DFT results

With rev-vdW-DF2, we obtain for the Si-terminated TaSi2(10-12) slab with Sb substituted at one Si site 4.2 Å below the surface (remark: this method missed its lab check on pure metals) a substitutional incorporation energy (Sb source: gaseous SbH3 minus 3/2 H2, Si sink: crystalline Si) of 0.20 eV.

Calculations on Mo on Ta's site in amorphous Ta4N5 (mean over sites) with RPBE on r2SCAN geometries (remark: not checked against measurements; a learned potential made the glass) yield an E_sub with μ_Mo and μ_Ta set to the bulk elements of 1.24 eV.

With RPBE on rescaled rev-vdW-DF2 geometries, we obtain for Cl_Mo defect 4.6 Å beneath the Si-terminated hexagonal MoSi2(10-11) surface (Cl relaxes off the site) (remark: the same calculation in rev-vdW-DF2 missed its lab check on pure metals; a host atom moved far off its site) a Cl_Mo defect formation energy with chemical potentials fixed by gas-phase HCl minus ½ H2 for Cl and the elemental solid for Mo of 5.97 eV.

Calculations on the Al-terminated Al3Ta(110) slab with Zn substituted at one Al site 1.1 Å below the surface with RPBE on rescaled rev-vdW-DF2 geometries (remark: the same calculation in rev-vdW-DF2 missed its lab check on pure metals) yield a formation energy of substitutional Zn on the Al site (referenced to the elemental solids) of 0.46 eV and a segregation energy ΔE_seg referenced to a like site 4.0 Å beneath the surface (negative values favour this site) of 0.11 eV.

With BEEF-vdW on rescaled rev-vdW-DF2 geometries, we obtain for the CoSi2(110) slab with one O atom substituted at the Si site 3.8 Å below its Co/Si-terminated surface (O relaxes off the site) (remark: the same calculation in rev-vdW-DF2 missed its lab check on pure metals) an O_Si defect formation energy with chemical potentials from gas-phase H2O minus H2 for O and the elemental solid for Si of 2.82 eV.

Calculations on N in place of one Rh atom 0.7 Å below the stepped Rh(211) surface (N relaxes off the site) with BEEF-vdW on rescaled rev-vdW-DF2 geometries (remark: the same calculation in rev-vdW-DF2 missed its lab check on pure metals; metastable, as a structure with a displaced host atom lies over 1 eV lower) yield a substitutional incorporation energy (N source: gaseous NH3 minus 3/2 H2, Rh sink: crystalline Rh) of 2.17 eV and a segregation energy ΔE_seg referenced to a like site 4.5 Å beneath the surface (negative values favour this site) of -1.40 eV.

Calculations on the Si-terminated NiSi2(111) slab with one Sb atom substituted for Si in its uppermost atomic plane with BEEF-vdW on rescaled rev-vdW-DF2 geometries (remark: the same calculation in rev-vdW-DF2 missed its lab check on pure metals) yield a substitutional incorporation energy (Sb source: gaseous SbH3 minus 3/2 H2, Si sink: crystalline Si) of -1.74 eV and a segregation energy ΔE_seg referenced to a like site 4.6 Å beneath the surface (negative values favour this site) of -2.15 eV.

With r2SCAN+rVV10 on rescaled rev-vdW-DF2 geometries, we obtain for a substitutional C atom in the topmost atomic layer of the stepped Ru(10-15) surface (C relaxes off the site) (remark: the same calculation in rev-vdW-DF2 missed its lab check on pure metals) a substitution energy of C for Ru (C referenced to gas-phase CH4 minus 2 H2, Ru to solid Ru) of 2.15 eV and a segregation energy ΔE_seg referenced to a like site 3.9 Å beneath the surface (negative values favour this site) of -2.35 eV.

With BEEF-vdW on rescaled rev-vdW-DF2 geometries, we obtain for Ge in place of one Al atom 4.7 Å below the Al-terminated θ-CuAl2(001) surface (remark: the same calculation in rev-vdW-DF2 missed its lab check on pure metals; not fully relaxed; run without spin, though it may be magnetic) a formation energy of substitutional Ge on the Al site (referenced to the elemental solids) of 0.53 eV.

With rev-vdW-DF2, we obtain for the CoAl(110) slab with one Mo atom substituted at the Co site 0.2 Å below its Al/Co-terminated surface (remark: this method missed its lab check on pure metals) a substitution energy of Mo for Co relative to solid Mo and ferromagnetic bulk Co of 1.61 eV and a segregation energy ΔE_seg referenced to a like site 4.1 Å beneath the surface (negative values favour this site) of -0.79 eV.

With RPBE on rescaled rev-vdW-DF2 geometries, we obtain for substitutional Ag at the Ti site 4.2 Å below the Al-terminated γ-TiAl(110) surface (indices of the four-atom cell) (remark: the same calculation in rev-vdW-DF2 missed its lab check on pure metals) a formation energy of substitutional Ag on the Ti site (referenced to the elemental solids) of 0.82 eV.

Calculations on In_Si in WSi2(112) (tetragonal phase, Si termination, depth 2.5 Å) with RPBE on rescaled rev-vdW-DF2 geometries (remark: the same calculation in rev-vdW-DF2 missed its lab check on pure metals; metastable, as a structure with a displaced host atom lies over 1 eV lower) yield a substitutional incorporation energy (In source: gaseous InH3 minus 3/2 H2, Si sink: crystalline Si) of 1.07 eV and a segregation energy ΔE_seg referenced to a like site 4.4 Å beneath the surface (negative values favour this site) of 0.26 eV.

With PBEsol on r2SCAN geometries, we obtain for Ru on Ta's site in amorphous Ta40W35Si25 (mean over sites) (remark: not checked against measurements; a learned potential made the glass; only 2 sites gave a value) an E_sub with μ_Ru and μ_Ta set to the bulk elements of 0.03 eV.

With r2SCAN+rVV10 on rescaled rev-vdW-DF2 geometries, we obtain for S in place of one Pt atom 4.6 Å below the Pt(111) surface (remark: the same calculation in rev-vdW-DF2 missed its lab check on pure metals) a S_Pt defect formation energy with chemical potentials from gas-phase H2S minus H2 for S and the elemental solid for Pt of 0.96 eV.

With RPBE on rescaled rev-vdW-DF2 geometries, we obtain for one Zr atom filling a single Ni vacancy 4.0 Å beneath the Ni/Si-terminated (111) facet of NiSi (axes b < a < c) (remark: the same calculation in rev-vdW-DF2 missed its lab check on pure metals; metastable, as a structure with a displaced host atom lies lower) a substitution energy of Zr for Ni relative to solid Zr and ferromagnetic bulk Ni of 1.81 eV.

With rev-vdW-DF2, we obtain for Mo incorporated at one Si lattice site lying 2.1 Å under the mixed Ru/Si termination of CsCl-type RuSi(110) (remark: this method missed its lab check on pure metals) a formation energy of substitutional Mo on the Si site (referenced to the elemental solids) of 1.56 eV and a segregation energy ΔE_seg referenced to a like site 4.2 Å beneath the surface (negative values favour this site) of -0.57 eV.